PBE predicts that a 2D sheet of CdGeI6 has an electron affinity of 5.66 eV.

PBE+D3(BJ) gives a 2D sheet of BiSbTe3 (+1.5% biaxial strain in its plane) an electron affinity of 4.46 eV.

PBE gives a sheet of ScSbSe2Te (+1% biaxial strain in its plane) (remark: doubtful) an electron affinity of 4.00 eV.

HSE06 predicts that a 2D sheet of ordered Bi2S1.5Te1.5 (+3% uniaxial strain in its plane, at right angles to a shortest lattice vector) (remark: doubtful) has an electron affinity of 4.31 eV.

PBE predicts that a 2D sheet of ordered W0.5Mo0.5S2 has an electron affinity of 4.10 eV.

RPBE gives a 2D sheet of ScGe2SbS5 (+2% biaxial strain in its plane) (remark: doubtful) an electron affinity of 5.55 eV.

PBEsol predicts that a 2D sheet of zirconium diselenide has an electron affinity of 5.20 eV.

HSE06@PBE predicts that a 2D sheet of ordered W0.5Mo0.5Se2 has an electron affinity of 3.25 eV.

revPBE+D3(BJ) gives a 2D sheet of zinc chloride (+2% biaxial strain in its plane) an electron affinity of 3.29 eV.

HSEsol gives a 2D sheet of As2SeTe2 (on the lattice of Sb2SeTe2) an electron affinity of 5.20 eV.

PBEsol gives a sheet of As2STe2 (remark: doubtful) an electron affinity of 5.10 eV.

PBEsol predicts that a 2D sheet of Bi3SbTe6 (-2.4% biaxial strain in its plane) has an electron affinity of 4.01 eV.